FrK3Cl4 (space group Cmmm) / PET-MAD-S 1.6 (machine-learned potential) / shear modulus (Hill average) 9.81 GPa / Young's modulus (Hill average) 24.63 GPa / Poisson's ratio (Hill average) 0.255 / longitudinal speed of sound in a polycrystal 3.238 km/s / transverse speed of sound in a polycrystal 1.857 km/s / elastic Debye temperature 187.4 K
HfNbTi2C4 (space group Pmm2) / r²SCAN+SOC / volume 11.0 Å³ per atom
Ru2Ir2Co (space group Immm) / rMS-RPBEl / magnetic moment 0.24 μB per atom
K2PbHfTe4 (space group P2/m), at 1 GPa / DD-PBE0 / calculated band gap 0.81 eV